Calculated properties

Task: estimate the GGA-PBEsol result for tetragonal ordered Zr$_{0.5}$Ti$_{0.5}$N in P4/mmm, no. 123 (+1% uniaxial strain along [001]).
Answer: density of states within about 0.2 eV of the Fermi level 0.413 states/eV per atom, energy relative to the unstrained cell 1.784 meV/atom and uniaxial stress, positive in tension 5.082 GPa

Task: estimate the r2SCAN+SOC result for NiSe in P42/mmc (+3% uniaxial strain along [001], other dimensions held) (remark: doubtful: the average over energy may be far from the value at the Fermi level itself, and can even change the other way).
Answer: density of states within about 0.2 eV of the Fermi level 0.607 states/eV per atom

Task: estimate the GGA-PBEsol result for orthorhombic ordered PtSn$_{0.5}$Si$_{0.5}$ in Pmc2$_{1}$, no. 26.
Answer: density of states within about 0.2 eV of the Fermi level 0.246 states/eV per atom

Q: What does DFT-LDA give for Sr2ZrNbO6 in P4/mmm?
A: The density of states within about 0.2 eV of the Fermi level is 0.192 states/eV per atom.

Q: What does SCAN give for monoclinic Pt$_{2}$Pd$_{2}$GeSi$_{3}$ in Pm, no. 6 (at 20 GPa)?
A: The density of states within about 0.2 eV of the Fermi level is 0.217 states/eV per atom.

Task: estimate the GGA-PBE result for hexagonal BaSi$_{2}$ in P6/mmm, no. 191.
Answer: density of states within about 0.2 eV of the Fermi level 0.583 states/eV per atom

Q: What does PBE+D3(BJ) give for monoclinic NbWS$_{2}$Se$_{2}$ in Cm, no. 8?
A: The density of states within about 0.2 eV of the Fermi level is 0.497 states/eV per atom.

Q: What does LAK give for CoAg in Cmmm?
A: The density of states within about 0.2 eV of the Fermi level is 0.472 states/eV per atom, the mean Fermi velocity is 5.665 10⁵ m/s, the spin polarisation near the Fermi level is -48.98 % and the largest spin moment on one atom is 2.117 μB.

Q: What does TPSS give for rhombohedral MgAg$_{4}$Cd$_{2}$Sn in R-3m, no. 166 (-1.5% uniaxial strain along [0001])?
A: The density of states within about 0.2 eV of the Fermi level is 0.268 states/eV per atom.

Task: estimate the GGA-PBEsol result for tetragonal Ge$_{3}$C in P-4m2, no. 115 (+2.4% biaxial strain in the (110) plane, other dimensions held).
Answer: density of states within about 0.2 eV of the Fermi level 0.101 states/eV per atom and mean in-plane stress, positive in tension 5.158 GPa

Q: What does LAK give for NbWCaKO₆ in F4̄3m (at 10 GPa)?
A: The density of states within about 0.2 eV of the Fermi level is 0.227 states/eV per atom.

Task: estimate the GGA-PBEsol result for tetragonal V$_{2}$N in P4$_{2}$/mnm, no. 136.
Answer: density of states within about 0.2 eV of the Fermi level 0.899 states/eV per atom